First-principles data

Formula & System & Theory & Remark & Desorption energy of the volatile etch product [eV] \\
\hline
α-AlF$_{3}$(01$\bar{1}$2) (CN = 5 site) & reaction Al(TMEDA)* + 3 F* → Al vacancy + AlF3(TMEDA)(g) (TMEDA = tetramethylethylenediamine) at a top Al atom (originally bonded to 5 F), 1.92 nm² supercell & RPBE//r²SCAN+rVV10 & not checked against measurements & 2.14 \\
LaF$_{3}$(0001) slab & reaction La(THF)* + 3 F* → La vacancy + LaF3(THF)(g) at a top La atom (originally bonded to 9 F), 1.33 nm² supercell & HSE06-D3(BJ)//r²SCAN+rVV10 & not checked against measurements & 5.77 \\
fluorinated ($\bar{1}$11) facet of m-ZrO$_{2}$ carrying 18.0 F per square nanometre & reaction Zr(TMEDA)* + 4 F* → Zr vacancy + ZrF4(TMEDA)(g) (TMEDA = tetramethylethylenediamine) at a top Zr atom (originally bonded to already come out onto the surface, 6.4 Å from its site, and has 6 F), reconstructed surface, 1.33 nm² cell & ωB97M-V//r²SCAN+rVV10 & not checked against measurements; the surface has many rebuilt forms, and lower ones may exist; the surface is metastable, as it has a lower form & 3.32 \\
fluorinated α-phase Al$_{2}$O$_{3}$(0001) with 10.2 F per square nanometre & reaction Al(NMe2)3* → Al vacancy + Al(NMe2)3(g) at a top Al atom (originally bonded to 3 F and 3 O), reconstructed surface, 1.37 nm² cell & r²SCAN+rVV10 & not checked against measurements; a state may be metastable; the starting site has a lower form; the surface has many rebuilt forms, and lower ones may exist & 5.89 \\
fluorine-passivated wurtzite ZnO(10$\bar{1}$0) with 11.9 fluorine atoms per nm² & reaction Zn(CH3COO)2* → Zn vacancy + Zn(CH3COO)2(g) at a top Zn atom (originally bonded to 4 F and 1 O), 1.34 nm² supercell & rev-vdW-DF2//r²SCAN+rVV10 & not checked against measurements; the surface is metastable, as it has a lower form & 2.90 \\
fluorinated monoclinic HfO2(-111), with 18.3 F per nm² & reaction Hf(CH3CN)* + 4 F* → Hf vacancy + HfF4(CH3CN)(g) at a top Hf atom (originally bonded to already come out onto the surface, 6.3 Å from its site, and has 6 F), in a rebuilt form of the surface, 1.31 nm² cell & rev-vdW-DF2//r²SCAN+rVV10 & not checked against measurements; the surface has many rebuilt forms, and lower ones may exist; the surface is metastable, as it has a lower form & 2.47 \\
InF$_{3}$(01$\bar{1}$2) slab & reaction InH3* → In vacancy + InH3(g) at a top In atom (originally bonded to 6 F), 1.17 nm² supercell & ωB97M-V//r²SCAN+rVV10 & not checked against measurements; a state may be metastable & 2.67 \\
fluorinated bixbyite Y2O3(111), with 3.1 F per nm² & reaction Y(hfac)* + 2 F* → Y vacancy + YF2(hfac)(g) at a top Y atom (originally bonded to 3 O and 3 F), 1.94 nm² cell & rev-vdW-DF2//r²SCAN+rVV10 & not checked against measurements; a state may be metastable & 6.84 \\
a-HfF$_{4}$ & reaction Hf(acac)3* + F* → Hf vacancy + HfF(acac)3(g) at a top Hf atom (originally bonded to 6 F), 1.39 nm² supercell & ωB97M-V//r²SCAN+rVV10 & not checked against measurements; a state may be metastable; crowded by its periodic images; includes a rearrangement of the surface; one site of one small amorphous model & 3.75 \\
rutile SnO$_{2}$(110) fluorinated to a coverage of 9.3 F atoms/nm² & reaction Sn(hfac)4* → Sn vacancy + Sn(hfac)4(g) at a top Sn atom (originally bonded to 5 O and 1 F), 1.29 nm² supercell & RPBE//r²SCAN+rVV10 & not checked against measurements; a state may be metastable; crowded by its periodic images; sensitive to the slab's thickness; the last uptake includes an O atom's return to its site & -2.52 \\
fluorinated ($\bar{1}$11) facet of m-ZrO$_{2}$ carrying 18.0 F per square nanometre & reaction Zr(HCOO)4* → Zr vacancy + Zr(HCOO)4(g) at a top Zr atom (originally bonded to already come out onto the surface, 6.4 Å from its site, and has 6 F), reconstructed surface, 1.33 nm² cell & ωB97M-V//r²SCAN+rVV10 & not checked against measurements; includes a rearrangement of the surface; the surface has many rebuilt forms, and lower ones may exist; the surface is metastable, as it has a lower form & 4.18 \\
β-phase ZrF$_{4}$(100) & reaction Zr(HCOO)4* → Zr vacancy + Zr(HCOO)4(g) at a top Zr atom (originally bonded to 6 F), 1.54 nm² supercell & ωB97M-V//r²SCAN+rVV10 & not checked against measurements; a state may be metastable & 4.74 \\
CuCl2(001) & reaction Cu(py)2* + 2 Cl* → Cu vacancy + CuCl2(py)2(g) (py = pyridine) at a top Cu atom (originally bonded to 4 Cl), 1.67 nm² cell & r²SCAN+rVV10 & not checked against measurements; a lower magnetic state may exist; a state may be metastable & 2.30 \\
bare (0001) surface of hexagonal La$_{2}$O$_{3}$ & reaction LaCl3(PMe3)2* + 3 H* (on O) → La vacancy holding 3 H + LaCl3(PMe3)2(g) at a top La atom (originally bonded to 6 O), 1.20 nm² supercell & r²SCAN+rVV10 & not checked against measurements; a state may be metastable; the last uptake includes an O atom's return to its site & 4.22 \\
β-phase ZrF$_{4}$($\bar{1}$11) & reaction Zr(HCOO)2* + 2 F* → Zr vacancy + ZrF2(HCOO)2(g) at a top Zr atom (originally bonded to 6 F), 1.80 nm² supercell & rev-vdW-DF2//r²SCAN+rVV10 & not checked against measurements & 2.22 \\
ZnF2(110) & reaction Zn(Me2amd)2* → Zn vacancy + Zn(Me2amd)2(g) (Me2amd = N,N'-dimethylacetamidinate) at a top Zn atom (originally bonded to 5 F), 1.65 nm² cell & HSE06-D3(BJ)//r²SCAN+rVV10 & not checked against measurements; a state may be metastable & 3.44 \\